{"formula": "Co3Ni", "sg": "Pm-3m", "xc": "LDA", "remark": "doubtful", "Fermi velocity averaged over the Fermi surface [10⁵ m/s]": 2.813}
{"formula": "AgIrLa₂", "sg": "R-3m", "xc": "PBEsol", "Fermi velocity averaged over the Fermi surface [10⁵ m/s]": 4.146, "G_Hill [GPa]": 21.12, "polycrystalline Young's modulus (Hill) [GPa]": 56.25, "elastic stiffness constant C11 [GPa]": 91.07, "elastic stiffness constant C12 [GPa]": 40.96, "elastic stiffness constant C13 [GPa]": 45.04}
{"formula": "ZnNiPtTi", "sg": "I-4m2", "xc": "LDA", "Fermi velocity averaged over the Fermi surface [10⁵ m/s]": 1.612}
{"formula": "ZnAuY₂", "sg": "Fm-3m", "xc": "HSE06", "remark": "doubtful", "Fermi velocity averaged over the Fermi surface [10⁵ m/s]": 6.655}
{"formula": "CaSrBa₂", "sg": "F-43m", "xc": "r2SCAN", "remark": "doubtful", "Fermi velocity averaged over the Fermi surface [10⁵ m/s]": 2.086}
{"formula": "PtBa₂Si", "sg": "Amm2", "xc": "r2SCAN+SOC", "remark": "doubtful", "Fermi velocity averaged over the Fermi surface [10⁵ m/s]": 2.985}
{"formula": "RhRuZrHf", "sg": "F-43m", "xc": "HLE17", "remark": "doubtful", "Fermi velocity averaged over the Fermi surface [10⁵ m/s]": 3.867}
{"formula": "Ti3In", "sg": "Pm-3m", "xc": "PBEsol", "remark": "doubtful", "Fermi velocity averaged over the Fermi surface [10⁵ m/s]": 2.009}
{"formula": "Sr2MgAg", "sg": "P4/mmm", "xc": "mBEEF", "remark": "doubtful", "Fermi velocity averaged over the Fermi surface [10⁵ m/s]": 4.087}
{"formula": "AgPtY₂", "sg": "P4/mmm", "xc": "PBEsol", "Fermi velocity averaged over the Fermi surface [10⁵ m/s]": 5.771, "G_Hill [GPa]": 31.30, "polycrystalline Young's modulus (Hill) [GPa]": 84.56, "elastic stiffness constant C11 [GPa]": 131.8, "elastic stiffness constant C12 [GPa]": 80.38, "elastic stiffness constant C13 [GPa]": 77.39}
{"formula": "AuMgBa₂", "sg": "P4/mmm", "xc": "r2SCAN", "remark": "doubtful", "Fermi velocity averaged over the Fermi surface [10⁵ m/s]": 3.770}
{"formula": "α-cobalt", "sg": "P6₃/mmc", "xc": "r2SCAN", "remark": "doubtful", "Fermi velocity averaged over the Fermi surface [10⁵ m/s]": 3.618}
{"formula": "CoFe₂", "sg": "Fmmm", "xc": "PBEsol", "Fermi velocity averaged over the Fermi surface [10⁵ m/s]": 3.552, "spin polarization around the Fermi energy [%]": -30.07, "max. atomic spin moment ms [Bohr magnetons]": 2.435}
{"formula": "IrCu3", "sg": "R-3m", "xc": "HSE06", "remark": "doubtful", "Fermi velocity averaged over the Fermi surface [10⁵ m/s]": 7.082}
{"formula": "CrInO₂", "sg": "R-3m", "xc": "PBEsol", "Fermi velocity averaged over the Fermi surface [10⁵ m/s]": 2.466, "spin polarization around the Fermi energy [%]": 64.41, "G_Hill [GPa]": 58.08, "polycrystalline Young's modulus (Hill) [GPa]": 152.4, "elastic stiffness constant C11 [GPa]": 249.0, "elastic stiffness constant C12 [GPa]": 103.5}
{"formula": "AgInSe2", "sg": "P3m1", "xc": "r2SCAN", "remark": "doubtful", "Fermi velocity averaged over the Fermi surface [10⁵ m/s]": 2.777}
{"formula": "BiSnAu₂", "sg": "P-6m2", "xc": "HSE06", "remark": "doubtful", "Fermi velocity averaged over the Fermi surface [10⁵ m/s]": 9.155}
{"formula": "Co₃Rh", "sg": "P4/mmm", "xc": "PBEsol", "Fermi velocity averaged over the Fermi surface [10⁵ m/s]": 2.842, "spin polarization around the Fermi energy [%]": -34.46, "G_Hill [GPa]": 114.7, "polycrystalline Young's modulus (Hill) [GPa]": 295.8, "elastic stiffness constant C11 [GPa]": 415.8, "elastic stiffness constant C12 [GPa]": 103.0}
{"formula": "GaPdZr₂", "sg": "P4/mmm", "xc": "OFR2", "remark": "doubtful", "Fermi velocity averaged over the Fermi surface [10⁵ m/s]": 3.817}
{"formula": "Al₂RhTa", "sg": "P4/mmm", "xc": "HSE06", "remark": "doubtful", "Fermi velocity averaged over the Fermi surface [10⁵ m/s]": 6.348}
{"formula": "TaNbWRu", "sg": "F-43m", "xc": "WC", "Fermi velocity averaged over the Fermi surface [10⁵ m/s]": 3.566}
{"formula": "ZnAl3", "sg": "P4/mmm", "xc": "rMS-RPBEl", "remark": "doubtful", "Fermi velocity averaged over the Fermi surface [10⁵ m/s]": 10.52}
{"formula": "Ir3Rh", "sg": "Pm-3m", "xc": "r2SCAN+SOC", "remark": "doubtful", "Fermi velocity averaged over the Fermi surface [10⁵ m/s]": 5.500}
{"formula": "YbIr", "sg": "Pm-3m", "xc": "PBEsol", "Fermi velocity averaged over the Fermi surface [10⁵ m/s]": 1.271}